crystal & system & functional & remark & result \\
\hline
2×1-reconstructed Si(100) with OH and H sharing each dimer and no alternation of the OH side along the row & reaction O-H* + O-HfCl3* → (O)2HfCl2* + HCl (later ligand exchange; following O-H* + HfCl4 → O-HfCl3* + HCl; the grafted Hf is bonded to one O and one OH of the surface), cell cross-section 1.18 nm² parallel to the surface & r²SCAN+rVV10 & this method missed its lab check on barriers & activation barrier 0.64 eV; reverse barrier (from the adsorbed products) 0.27 eV; overall barrier (largest rise from any state to a later one, desorption included) 0.82 eV \\
(101) surface of α-cristobalite SiO$_{2}$ with 4.9 Si–H bonds per nm² & reaction Si-H* + SiMe3(NMe2) → Si-SiMe3* + HNMe2 (SiMe3(NMe2) = (dimethylamino)trimethylsilane), cell footprint 1.63 nm² & HSE06-D3(BJ)//r²SCAN+rVV10 & r2SCAN+rVV10 missed its lab check on barriers & activation barrier (from the adsorbed state) 1.88 eV; transition-state energy (relative to the separated reactants) 1.35 eV \\